First-principles data

Within rev-vdW-DF2//r2SCAN+rVV10, the removal of one surface atom as HfF(g) on initially clean HfN(100) after adsorption of 2.5 F atoms per nm² (0.81 nm² supercell) (remark: not checked against measurements; an upper bound) is found to have a removal energy of the most easily removed site found, with surface species providing any ligands of 7.72 eV. Within ωB97M-V//r2SCAN+rVV10, the reaction Al(tfac)2* + F* → Al vacancy + AlF(tfac)2(g) (tfac = trifluoroacetylacetonate) at a top Al atom (originally bonded to 6 F) on six-coordinate site of α-AlF3(01-12) (1.92 nm² supercell) (remark: not checked against measurements; a state may be metastable) is found to have a desorption energy of the etching product of 5.93 eV. (CH3)2NNH2* dissociation to CH3N(CH2)NH2* + H* on NH/Ru(0001) with 9.8 NH species/nm² (supercell area of 1.02 nm²) was studied in RPBE//rev-vdW-DF2 (remark: the layer rearranges into a higher form than its reference, and a lower one may exist), where its activation energy (E_a) relative to the adsorbed reactant state equals 1.95 eV and its transition-state energy relative to the gas-phase reactant equals 1.97 eV. Within optB88-vdW//rev-vdW-DF2, the formation of SiI2* and I* from SiI3* on the Co/Si-terminated CoSi(100) slab with O preadsorbed at an areal density of 7.7 nm⁻² (supercell area of 1.17 nm²) (remark: the same calculation in rev-vdW-DF2 missed its lab check on clean surfaces' barriers; the surface itself rearranges; the layer rearranges into a lower form than its reference; the layer has a lower arrangement that the search missed; the saddle has no imaginary mode on a rigid slab; counts from the reactant's rearranged layer) is found to have an activation energy (E_a) relative to the adsorbed reactant state of 0.44 eV. Within transition-state theory on PBEsol, a single Pd adatom at a B step (with a triangular microfacet) of Hf(0001) (remark: the same calculation in r2SCAN+rVV10 missed its lab check on barriers; only a scale, as the barrier is under 3 kT) is found to have a jump rate per path parallel to the step at its foot, 250 °C of 7.7e+10 s⁻¹ and a jump rate per path parallel to the step at its foot, 400 °C of 1.4e+11 s⁻¹. Within HSE06-D3(BJ)//r2SCAN+rVV10 with a CCSD(T) cluster correction, the etch step (*O)2SiF2 + F(g) → (*O)SiF3 + *O• (F• breaking the Si-O back bond, from the Si side) on low-temperature quartz SiO2(0001) with 9.7 F per nm² (1.44 nm² supercell) (remark: not checked against measurements) is found to have an adsorption energy before reaction (negative if bound) of -0.04 eV and a ΔE from the separated reactants to the product of -0.37 eV. Within r2SCAN, migration of the Os interstitial in TaN (tantalum(III) nitride) (P-62m) (remark: not checked against measurements) is found to have a migration energy along [001] of 2.89 eV and an upper bound on the barrier to 3D long-range migration, E_m of 3.65 eV. The Lu–Cu complex (Lu_Hf–Cu_i) in monoclinic hafnium(IV) oxide (P2_1/c) (charge state +2) was studied in r2SCAN (remark: such values missed their lab check, which had only other elements), where its Hf 4f initial-state CLS (binding-energy scale, perfect-crystal reference) of one atom at a distance of 2.8 Å from the defect centre equals 0.50 eV, its Hf 4f initial-state CLS (binding-energy scale, perfect-crystal reference) of one atom at a distance of 3.2 Å from the defect centre equals 0.51 eV and its Hf 4f initial-state CLS (binding-energy scale, perfect-crystal reference) of one atom at a distance of 4.5 Å from the defect centre equals 0.62 eV. Within HSE06 on r2SCAN geometries, a Ga atom (bonded to 4 O; 2.53 Å from the defect) at interstitial H (charge +1; as a hydroxyl; nearest metals Zn at 2.5 Å, Ga at 2.5 Å, Zn at 2.5 Å, Zn at 2.6 Å and Zn at 2.7 Å) in amorphous Ga-Zn mixed oxide with a molar Ga-to-Zn ratio of 1:5 (remark: such values missed their lab check; a learned potential made the glass) is found to have a ⁷¹Ga quadrupolar coupling constant C_Q of 27.8 MHz. Within PBEsol on r2SCAN geometries, an added cobalt atom in densified amorphous SiO2 (ensemble mean over amorphous models, lowest-energy site in each) (remark: not checked against measurements; the glass is a bond-switching model; charge or spin leaves the guest in some cells; inside a band) is found to have an ε(3+/2+) − E_v of -0.94 eV. Within HSE06-D3(BJ)//r2SCAN+rVV10, the reaction B(CH3)3(g) → B(CH3)2* + CH3* (dissociative adsorption) at neighbouring atoms of two dimers in one row (bare Si and bare Si) on otherwise H-covered Si(001)-2×1 (2.36 nm² cell) (remark: not checked against measurements) is found to have an adsorption energy before reaction (negative if bound) of -0.57 eV and a ΔE_rxn from the separated reactants to the product of -2.39 eV. Within r2SCAN on HSE06 geometries, Hf on Al's site next to a vacancy of Al in theta-Al2O3 (C2/m) (charge 0, spin 1, on the Al site with 4 O at a mean 1.77 Å and the Al site with 4 O at a mean 1.77 Å, about Cs symmetry, nucleus: O with 3 Al at 1.76 to 1.88 Å, 2.67 Å from the atom with the most spin, mean of 2 alike) (remark: the ground state is unsure) is found to have a ¹⁷O quadrupole coupling constant of 2.46 MHz and a Voronoi atomic spin population ρ of 0.032 electrons. Within rev-vdW-DF2, atomic O on the Si/Ti-terminated C54-TiSi2(131) surface (axes a < b < c, the most weakly bound atom of an adsorbed layer of 5.4 O atoms/nm² (4 per cell), with the others left on the surface, most stable site) is found to have a perpendicular height of oxygen measured from the outermost atoms of the clean surface of 1.22 Å, a nearest-neighbor O–Si distance of 1.67 Å, a nearest-neighbor O–Ti distance of 1.89 Å, a distance from O to its nearest O neighbor in the adlayer of 2.83 Å and a Bader charge of the oxygen atom of -1.34 e. Within rev-vdW-DF2, subsurface interstitial O under the Mo/Si-terminated tetragonal MoSi2(110) surface (the most weakly bound atom of an adsorbed layer of 5.6 O atoms/nm² (3 per cell), with the others left on the surface, most stable site 2.15 to 4.3 Å deep) (remark: this method missed its lab check on pure metals) is found to have an E − E(O on surface) of 3.60 eV. Within PBEsol ΔSCF on HSE06 geometries, an O atom (bonded to 2 Si at 1.62 to 1.66 Å with an angle of 129°; 5.2 Å from the defect's centre; 0.8 Å into the amorphous SiO2 from the interface) at interstitial H (charge 0; spin moment 1 μB; 0.9 Å into the amorphous SiO2 from the interface) in a stack of SiO2 on (001)-oriented Si0.75Ge0.25 strained to match the silicon lattice (remark: atoms' shifts narrowly missed their lab check; one small model of the interface; the alloy is an ordered stand-in; the mean of any spin-split line) is found to have an O 1s XPS peak shift toward higher binding energy from the average position inside the amorphous SiO2 before the defect is introduced of -1.21 eV. The band of the O-H stretch of hydrogen-bonded OH bonded to Hf and In (one mode per cell) at the reacting site before the step O-H* + O-HfCl3* → (O)2HfCl2* + HCl (earlier: HfCl4 binds at O-H and loses Cl as HCl) on amorphous InGaZnO4 surface with 6.9 OH groups per nm² (1.2 nm² surface cell) was studied in PBEsol (remark: not checked against measurements; one small patch, and a learned potential made the glass), where its infrared intensity per cell for polarization perpendicular to the surface equals 330 km/mol. the protonolysis reaction HfI4(g) + CH3CH2OH(g) → Hf(CH3CH2O)I3(g) + HI(g) was studied in PBE0-D3(BJ)//ωB97X-D3(BJ) (remark: the same calculation in ωB97M-V missed its lab check on activation energies), where its enthalpy of the singlet transition state relative to the separated reactants at 298 K equals -4.3 kJ mol⁻¹. Within HISS, V_Ge near the SiO2/Ge(001) interface (Ge side of interface 1, depth 3.4 Å, site with 4 Ge neighbors, E_F = E_VBM of Ge, Ge reference) (remark: one site in one model; not checked against measurements) is found to have a ΔE_f, charge state -4 of 6.75 eV. Within LAK + Landauer transport, Zn in the Cu (fcc) Σ7 (111) twist grain boundary (dopant on Cu site, 2.58 dopant atoms/nm²) (remark: the same calculation in r2SCAN missed its lab check on pure metals' clean boundaries; the solute changed the boundary's structure; may not be converged) is found to have a solute-induced increase in specific grain boundary resistance of 0 fΩ m², a specific resistance of 0.105 fΩ m², an average reflection probability R of 10.5 % and a Landauer conductance per unit area of 0.9988 ×10¹⁵ S/m². An In atom (bonded to 6 O; 3.32 Å from the defect) at interstitial H (charge -1; as H on metal; nearest metals Zn at 1.7 Å, In at 1.9 Å, In at 2.7 Å, In at 3.1 Å and In at 3.2 Å) in amorphous In-Zn mixed oxide with a molar In-to-Zn ratio of 2:1 was studied in HSE06 on r2SCAN geometries (remark: such values missed their lab check, which had only other elements; a learned potential made the glass; usually not the lowest form at this charge), where its quadrupole coupling constant C_Q of ¹¹⁵In equals 264 MHz. An ordered monolayer of the alkyne C14H26 (R-C≡CH → RCC* + ½ H2, R = dodecyl) on unmodified platinum (111) (surface density 5 molecules per nm², 1 in each cell) was studied in BEEF-vdW on rev-vdW-DF2 geometries (remark: this kind of calculation missed its lab check; such changes were mostly too negative), where its work function shift relative to the uncoated surface equals -2.16 eV. Migration of the S interstitial in monoclinic zirconium(IV) oxide (P2_1/c) (path: the lowest for long-range travel within one plane, charge +2) was studied in HSE06 (remark: not checked against measurements), where its migration energy equals 2.34 eV. A Ga atom (bonded to 5 O; 2.94 Å from the defect) at interstitial H (charge -1; as a hydroxyl; nearest metals Zn at 2.4 Å, Zn at 2.4 Å, Zn at 2.4 Å, Zn at 2.7 Å and Ga at 2.9 Å) in amorphous Ga-Zn oxide (Ga:Zn = 1:2) was studied in LAK on r2SCAN geometries (remark: such values missed their lab check; a learned potential made the glass; it may ionize in a larger cell; metals trap two of the electrons, and in HSE06 such forms are almost never as stable as charge +1; includes a lasting rearrangement of the glass), where its ⁷¹Ga quadrupolar coupling constant C_Q equals -19.5 MHz. Within DD-PBE0 on HSE06 geometries, Ti on Hf's site next to a vacancy of Hf in HfSiO4 (I41/amd) (charge -1, spin 1/2, about C1 symmetry, nucleus: O with 1 Si at 1.58 Å and 1 Hf at 2.00 Å, 2.9 Å from the atom with the most spin) (remark: this charge is never the stable one) is found to have a ¹⁷O Fermi contact term of -3.77 MHz, a ¹⁷O dipolar hyperfine coupling T (A∥ = a_iso + 2T) of -3.84 MHz, a ¹⁷O quadrupole coupling constant of -3.96 MHz and a Voronoi atomic spin population ρ of 0.020 electrons.